Simulation summary

crystal  system  theory  remark  minimum bond distance r_min(Hf–O) [Å]  distance from Hf to its farthest bonded O neighbor [Å]  r(Hf_surf–O_ads) [Å]
monoclinic HfO2(-111) hydroxylated to 2.3 bridged and 2.3 terminal OH groups/nm²  surface Hf atom (bonded to 6 O, and to O of the adsorbate; 1.6 Å below the adsorbate-free surface's top heavy atom; one of 2 alike) beside the adsorbed product of the step O-H* + VO(OiPr)3 → O-VO(OiPr)2* + iPrOH, at a coverage of 0.76/nm²  r²SCAN+rVV10  the product may have lower forms  2.04  2.22  2.20